First-principles data

| crystal | system | theory | remark | result |
|---|---|---|---|---|
| pristine TiN(100) | surface Ti atom (bonded to 5 N, and to Cl of the adsorbate; 0.1 Å below the adsorbate-free surface's top heavy atom; one of 3 alike) beside the adsorbed product of the step AlCl3 → AlCl2* + Cl*, θ = 0.86 nm⁻² | r2SCAN ΔSCF on r2SCAN+rVV10 geometries | its lab check passed, but had no case like this; the product may have lower forms | ΔBE(Ti 2p3/2) vs. the substrate peak 0.17 eV; Ti 2p3/2 initial-state shift vs. the substrate line 0.27 eV; Ti 2p3/2 final-state shift vs. the substrate line -0.10 eV |
| bare W(110) | Ti atom (in Cl3Ti; bonded to 3 Cl, and to 4 W of the surface) of the adsorbed product of the step TiCl4 → TiCl3* + Cl*, coverage 0.88 per nm² | r2SCAN ΔSCF on r2SCAN+rVV10 geometries | not checked against measurements; the product may have lower forms; less sure for a transition metal in a compound | XPS chemical shift of Ti 2p3/2 vs. Ti bonded to 4 Cl in TiCl₄(g) (adsorbate-free surface work function added) -5.35 eV; initial-state Ti 2p3/2 binding energy shift (vs. Ti bound to 4 Cl in gaseous TiCl₄, work function of the adsorbate-free surface added) -1.82 eV; final-state (FS) term of the Ti 2p3/2 CLS (ref. Ti bound to 4 Cl in TiCl₄ gas, adsorbate-free surface WF added) -3.53 eV |
| hydroxylated anatase TiO2(001), with 4.7 terminal OH per nm² | Ti atom (in C4H13N2OTi; bonded to O and 2 N, and to O of the surface) of the adsorbed product of the step O-Ti(NMe2)3* + OH → O-Ti(NMe2)2(OH)* + NMe2 (earlier: Ti(NMe2)4 binds at O-H and loses NMe2 as HNMe2), coverage 0.78 per nm² | PBEsol ΔSCF on r2SCAN+rVV10 geometries | its lab check passed, but had no case like this; the real surface's full reconstruction is left out; the product may have lower forms; less sure for a transition metal in a compound | ΔBE(Ti 2p3/2) vs. the substrate peak -1.87 eV |
| Ir(111) surface with a 1/4 ML (2×2) oxygen overlayer in fcc hollow sites | Ti atom (bonded to 4 F, and to O of the surface) of intact adsorbed TiF4, θ = 0.98 nm⁻² | r2SCAN ΔSCF on r2SCAN+rVV10 geometries | not checked against measurements; partly dissociated, with a bond stretched by over 18%; a bond of the surface opens; less sure for a transition metal in a compound | XPS chemical shift of Ti 2p3/2 vs. Ti bonded to 4 F in TiF₄(g) (adsorbate-free surface work function added) -5.39 eV; initial-state Ti 2p3/2 binding energy shift (vs. Ti bound to 4 F in gaseous TiF₄, work function of the adsorbate-free surface added) -1.38 eV; final-state (FS) term of the Ti 2p3/2 CLS (ref. Ti bound to 4 F in TiF₄ gas, adsorbate-free surface WF added) -4.01 eV |
| TiSi₂(001) (Strukturbericht C54, clean surface) | surface Ti atom (bonded to 8 Si, and to O of the adsorbate; 0.1 Å above the adsorbate-free surface's top heavy atom) beside reacted W(CO)6 (split into C6O5W (on Si and Ti) and O (on Si and Ti)), θ = 0.64 nm⁻² | r2SCAN ΔSCF on r2SCAN+rVV10 geometries | its lab check passed, but had no case like this; the thin slab distorts; the surface is metastable, as it has a lower form; other products may be lower | ΔBE(Ti 2p3/2) vs. the substrate peak 0.60 eV; Ti 2p3/2 initial-state shift vs. the substrate line 0.95 eV; Ti 2p3/2 final-state shift vs. the substrate line -0.35 eV |